epsilon-InSe, free-standing 2D crystal, N = 3 layers; HSE06@PBE; ionization potential 5.81 eV
Ga3SeTe2, free-standing 2D crystal; DFT-HSE06; ionization potential 5.55 eV
SiGeAsP, sheet; DFT-PBE; ionization potential 5.57 eV
GeSb2Se4 (No. 160), free-standing 2D crystal, 1 layer thick; DFT (LDA) (remark: doubtful); ionization potential 5.02 eV
MgO(1 1 0) slab (No. 225), 6.0 Å slab; DFT-PBEsol; ionization potential 4.87 eV [expt.: MgO (Fm-3m): ionisation energy 6.7 eV (MIES)]
rock-salt PbTe (Fm-3m), (001) surface, 16.4 Å film; DFT (LDA); ionization potential 5.00 eV [expt.: PbTe (Fm-3m): ionisation energy 5 eV (photoemission threshold)]
C2SbV (No. 160), free-standing 2D crystal, N = 2 layers; PBE+D3(BJ) (remark: doubtful); ionization potential 5.67 eV
wurtzite CSn(11-20) slab (No. 186), film thickness: 5.3 Å, termination: H; HSE06@PBE; ionization potential 5.52 eV
As2Ga3InP2(0 1 0) slab (No. 8), 6.0 Å slab; DFT-PBEsol; ionization potential 5.16 eV
GaSbSe2Te, free-standing 2D crystal; DFT-PBEsol (remark: doubtful); ionization potential 4.41 eV
Ga4Te2SeS (Cm), sheet, 1 layer; HSE06@PBE (remark: doubtful); ionization potential 6.00 eV
SSeZr (No. 156), free-standing 2D crystal, N = 2 layers; rev-vdW-DF2 (remark: doubtful); ionization potential 5.93 eV